1. F-terminated α-quartz SiO2(0001) (9.7 F/nm²), etch step (*O)2SiF2 + CHF3(g) → (*O)SiF3 + *OCHF2 (CHF3 breaking the Si-O back bond), 1.44 nm² cell: HSE06-D3(BJ)//r2SCAN+rVV10 with a CCSD(T) cluster correction (remark: not checked against measurements) initial-state adsorption energy E_ad (negative for binding) -0.16 eV, energy of reaction (infinitely separated reactants to product) 1.33 eV